{"compound": "TeS", "space_group": "P212121", "method": "r²SCAN+rVV10", "√⟨u_a²⟩ of Te at 298 K [Å]": 0.156, "root-mean-square displacement of tellurium atoms along b at 298 K [Å]": 0.193, "square root of the c-axis mean-square displacement (MSD) of Te at 298 K [Å]": 0.174, "√⟨u_a²⟩ of S at 298 K [Å]": 0.187, "root-mean-square displacement of sulfur atoms along b at 298 K [Å]": 0.202, "square root of the c-axis mean-square displacement (MSD) of S at 298 K [Å]": 0.191}
{"compound": "orthorhombic La₂CoPt", "space_group": "No. 38", "method": "DFT-r2SCAN", "mean spins by Hirshfeld partitioning (Co) [μB]": 1.24}
{"compound": "orthorhombic La₂MnIr₂", "space_group": "No. 71", "system": "Mössbauer hyperfine parameters of 193Ir", "method": "DFT-r2SCAN", "electric quadrupole splitting at the iridium nucleus [mm/s]": 5.12, "zz component of the Ir electric-field-gradient tensor in its principal axis system [×10²¹ V/m²]": 28.8, "quadrupole asymmetry parameter for iridium": 1}
{"compound": "tetragonal Y₃Fe₂", "space_group": "No. 127", "method": "r²SCAN with spin–orbit coupling", "orbital moment of Fe for c-axis magnetisation [μ_B]": 0.057, "iron orbital moment m_orb for S ∥ a [μ_B]": 0.056}
{"compound": "Fd-3m La2Hf2O7(110) on R3m Sb2TeSe2(0001)", "method": "r²SCAN+rVV10", "interface dipole Δ [eV]": 0.01}
{"compound": "wollastonite (CaSiO3)", "space_group": "P-1", "system": "interstitial O, in the growth that favours it most", "method": "r²SCAN with HSE06 band edges", "ΔE_f(q = +2) with the Fermi energy at the VBM [eV]": 0.67}
{"compound": "orthorhombic Cu₂CdSnTe₂S₂", "space_group": "No. 42", "method": "GW (G0W0@HSE06)", "calculated energy gap [eV]": 0.82}
{"compound": "SnSe2 on PbI2", "method": "r²SCAN+rVV10 with HSE06 band edges", "conduction band lineup (SnSe₂ measured from PbI₂) [eV]": -0.693}
{"compound": "CoRh6Pt", "space_group": "P4/mmm", "method": "r²SCAN with spin–orbit coupling", "magneto-crystalline anisotropy energy density K_MCA [MJ/m³]": -0.18, "magnetocrystalline anisotropy (MCA) [meV per magnetic atom]": -0.12}
{"compound": "cubic CaLu₂O₄", "space_group": "No. 227", "system": "mobile holes (h⁺)", "method": "HSE06 with spin–orbit coupling", "maximum PF/τ at 900 K [×10¹⁰ W/(m K² s)]": 60}
{"compound": "hexagonal NaAuTe", "space_group": "No. 194", "system": "Mössbauer hyperfine parameters of 197Au", "method": "r²SCAN+rVV10", "electric quadrupole splitting at the gold nucleus [mm/s]": 3.49, "zz component of the Au electric-field-gradient tensor in its principal axis system [×10²¹ V/m²]": 32.9, "quadrupole asymmetry parameter for gold": 0.00}
{"compound": "Si(100) deposited on PbSe(100)", "method": "r²SCAN+rVV10 with HSE06 band edges", "remark": "this method missed its lab check", "conduction band lineup (Si measured from PbSe) [eV]": 0.65}
{"compound": "monoclinic AgP₃S₆", "space_group": "No. 13", "method": "r²SCAN with spin–orbit coupling", "undoped Seebeck coefficient at 900 K [uV/K]": -129}
{"compound": "orthorhombic NbFeP₂", "space_group": "No. 62", "method": "DFT-r2SCAN", "spin-wave stiffness constant D [meV Å²]": 353, "exchange stiffness [pJ/m]": 4.6}
{"compound": "V3PdAu", "space_group": "I4mm", "method": "DFT-r2SCAN", "magnitude of the Au quadrupole coupling constant [MHz]": 162, "highest Au NQR frequency [MHz]": 81.2}
{"compound": "tetragonal Ti₂TaAu", "space_group": "No. 123", "system": "Mössbauer hyperfine parameters of 197Au", "method": "DFT-r2SCAN", "electric quadrupole splitting at the gold nucleus [mm/s]": -3.11, "zz component of the Au electric-field-gradient tensor in its principal axis system [×10²¹ V/m²]": -29.3, "quadrupole asymmetry parameter for gold": 0.00}